DFT results

At the PBEsol level, Ti2Co3Ni2Al3 (P4mm) (remark: doubtful) shows a highest spin magnetic moment among all atomic sites of 0.000 μ_B.
At the HSE06 level, ramsdellite-type TiO2 shows a calculated min. direct gap of 4.270 eV and a hole conductivity effective mass (directional harmonic mean) of 1.598 m_e. Measurements on TiO2 (anatase, I41/amd) find a smallest direct gap of 3.5 eV and a hole mass of 0.8 m_e (298 K).
At the AK13 level, Al4GaP2As3 (No. 160) (remark: doubtful) shows an electron effective mass m* of 0.22 m_e.
At the r2SCAN+D3(BJ) level, C22H18O2 (No. 2) (at 3 GPa) shows a calculated min. direct gap of 2.184 eV.
At the HSE06 level, AlNi4Ca4 (No. 12) shows a formation enthalpy of -0.2 eV per atom.
According to RPA@r2SCAN, Li2LaSi2 (P4/mmm) has a formation enthalpy of -0.4 eV per atom.
According to r2SCAN+rVV10, CS2 (Cmce) (at 2 GPa) has a hole conductivity effective mass (directional harmonic mean) of 0.800 m_e.
According to PBEsol, Ti6CrOsRu4 (Immm) has an average volume per atom of 14 Å^3/atom.
According to HSE06, La3Y3Pd8 (R3) has a calculated VBM–CBM gap of 0.0 eV.
At the GLLB-SC level, IF5 (No. 36) (remark: doubtful) shows a hole conductivity effective mass (directional harmonic mean) of 1.875 m_e.
At the PET-OMAD-S (machine-learned potential) level, PdPtTe3Se (No. 156) shows a formation enthalpy of -0.4 eV per atom.
At the r2SCAN level, Zn5STe4 (No. 166) (remark: doubtful) shows a mean density of states in a window of roughly ±0.2 eV centred on E_F of 0.332 states/eV per atom.
At the GAM level, GaNiLa2O6 (No. 12) (spins ferromagnetic) (remark: doubtful: it includes the strain energy of another functional's geometry) shows a formation enthalpy of -2.0 eV per atom.
At the PET-OMAD-S (machine-learned potential) level, Zr2Si3Ge (No. 38) shows a formation enthalpy of -0.7 eV per atom.
According to r2SCAN, CdAuLaAs2 (No. 156) has a C33 of 70.33 GPa, a C44 of 1.81 GPa and a VRH Poisson's ratio of 0.363.
According to TM, CdMoIr2 (P4/mmm) has a mean density of states in a window of roughly ±0.2 eV centred on E_F of 0.544 states/eV per atom and a Fermi velocity averaged over the Fermi surface of 6.076 10⁵ m/s.